## tetragonal Al₃PSb₂ (space group I-4m2, no. 119), -4.5% equibiaxial strain in (001), other strain components zero
B3PW91 results
calculated minimum direct energy gap: 1.830 eV

## orthorhombic hafnium niobium nitride Hf₂Nb₂N₃ (space group Imm2, no. 44)
r2SCAN results
calculated bandgap: 0.00 eV

## tetragonal lanthanum nickel phosphide La₂NiP₂ (space group I4/mmm, no. 139)
r2SCAN results
volume: 24.9 A^3/atom

## beta-Sn
optB88-vdW results
average DOS within approximately ±0.2 eV of the Fermi level: 0.507 states/eV per atom
mean magnitude of the group velocity on the Fermi surface: 12.19 10⁵ m/s
Drude plasma energy ħω_p averaged over directions: 8.763 eV
in-plane Drude plasma frequency: 9.127 eV
intraband plasma energy for polarisation parallel to the c axis: 7.986 eV
direction-averaged resistivity scaling figure of merit (ρ0λ): 8.518 10⁻¹⁶ Ω m²